crystal; symmetry; system; theory; remark; result
isolated slab with 5 metal-atom layers built from bulk ferroelectric Pca21 Hf0.5Zr0.5O2 in the (111) orientation; -; polar axis c, Hf and Zr in alternate planes, at +1.5% biaxial strain, with 1 × (OH⁻ added on the positive face and H⁺ added on the negative face) per 47 Å² cell; PBEsol on r²SCAN+rVV10 geometries; "not checked against measurements; sensitive to the arrangement of H"; ΔE_vac (P+ surface minus P− surface) 0.63 eV
amorphous HfO2 with a starting OH coverage of 6.7 nm⁻² and an adsorbed HCl loading of 0.8 nm⁻²; -; removal of one surface atom as H2O(g), 1.20 nm² cell; HSE06//r²SCAN+rVV10; "not checked against measurements; a rebuilt layer, which a real surface needn't reach; an upper bound; one patch of a glass that a learned potential made"; removal energy at the easiest site found, with any ligands taken from the surface 1.29 eV
OH-terminated amorphous SiO2 (4.1 OH nm⁻²); -; "reaction O-H* + Ru(tmm)(CO)3 → O-Ru(CO)3(tmm·H)* (Ru(tmm)(CO)3 = tricarbonyl(trimethylenemethane)ruthenium) at a full inhibitor layer of butyl(dimethylamino)dimethylsilane (bound by SiMe2(nBu)(NMe2) + H* → SiC6H15* + C2H7N; 2.1 per nm²), less one molecule per cell,, 1.45 nm² cell"; HSE06-D3(BJ)//r²SCAN+rVV10; "not checked against measurements; one patch of a glass that a learned potential made; the slab has a lower form"; ΔE, separated reactants → adsorbed products -0.59 eV
nitrided SiO2 on the polar faces of 4H-SiC; -; "C atom (bonded to 3 Si at 1.81 to 1.85 Å; 1.6 Å from the defect's centre; 0.9 Å into the 4H-SiC from the interface at the C face (000-1) of 4H-SiC) at interstitial H (charge -1; 0.7 Å into the amorphous SiO2 from the interface at the C face (000-1) of 4H-SiC) in a stack"; r²SCAN ΔSCF on HSE06 geometries; "atoms' shifts narrowly missed their lab check; one small model of the interface; the H stays a proton, with its electrons on the stack's own atoms"; C 1s core-level shift relative to the mean binding energy inside defect-free 4H-SiC -1.36 eV
Rh(211) surface reaction cyclo[C(CCO)CCHCHCH](ad) → cyclo[C(C)CCHCHCH](ad) + CO(ad); -; -; RPBE//rev-vdW-DF2; -; Ea from the adsorbed reactant 0.36 eV
Mo3Al; Pm-3n, #223; tungsten on the molybdenum site (WMo); DFT-r2SCAN; -; "point-defect relaxation volume from a 216-site supercell calculation 0.3 Å3; separation between the defect atom and its nearest Mo neighbour 2.49 Å; QTAIM charge of the W defect atom -0.88 e"
dissociative (e,2e) reaction of gas-phase FeBr2(CO) leading to neutral FeBr(CO) and the Br⁺ ion; -; -; CCSD(T)//ωB97X-D3(BJ); not checked against measurements; reaction threshold energy from thermochemistry at 0 K 14.67 eV
amorphous mixed oxide of indium, gallium and zinc in the atomic proportions 1:3:6; -; "O atom (bonded to 1 In, 1 Ga and 1 Zn; 3.49 Å from the defect) at an O vacancy (charge 0; the missing O was bonded to 1 In, 1 Ga and 1 Zn; nearest metals Ga at 1.7 Å, In at 1.8 Å, Zn at 2.5 Å, Zn at 3.3 Å and Zn at 3.5 Å)"; LAK on r²SCAN geometries; "such values missed their lab check; a learned potential made the glass"; ¹⁷O quadrupolar coupling constant C_Q 4.53 MHz
Y4Co3Ga16; P4/mmm, #123; r2SCAN structure; DFT-HSE06; -; "a-axis ρ₀λ figure of merit in the constant-mean-free-path approximation 29.7 ×10⁻¹⁶ Ω m²; product of bulk resistivity and electron mean free path for current along c, with constant mean free path 105 ×10⁻¹⁶ Ω m²; ρλ product (constant mean free path, from the direction-averaged conductivity) 39.0 ×10⁻¹⁶ Ω m²"
InGaZnO4; P2/m, #10; gallium vacancy neighboring the oxygen vacancy (VGa–VO), Ga and Zn ordered in rows, charge 0, spin 1/2, on the O site with 2 Ga and 2 Zn at a mean 1.99 Å, about C1 symmetry, nucleus: Ga with 5 O at 1.88 to 2.12 Å, 3.86 Å from the atom with the most spin; PBEsol on HSE06 geometries; the isotropic part lacks core polarization; "A_iso(⁶⁹Ga) -10.2 MHz; dipolar hyperfine coupling T(⁶⁹Ga) (A∥ = A_iso + 2T) 1.42 MHz"
SiF2CH3_ad → SiFCH3_ad + F_ad on RhSi(011) (MnP-type, Si-terminated, axes b < a < c); -; -; rev-vdW-DF2; not checked against measurements; reaction energy E_rxn, non-interacting separate adsorbates -0.45 eV
rupture of the Y–O linkage of Y(OH)2(H2O)–OSi(OH)3 (a molecular model of yttrium silicate) on reaction with HCl in water; -; 3 further explicit waters, etchant at 1 mol/L, its parts already together, a path on which the metal first binds the new group; ωB97M-V/C-PCM//B3LYP-D4; "this method missed its lab check; the metal has fewer neighbors than in many solids, so may react far more easily than its film; the metal may hold too few waters; ωB97M-V's barriers on metals are below measured ones; forms with a further bridge, which can be much lower, were left out"; "Gibbs free energy barrier at 25 °C (largest rise from the reactants or any preceding minimum) 42.0 kJ/mol; log10(k_Eyring/s⁻¹) per bond at 25 °C with 1 mol/L pre-associated etchant 5.4"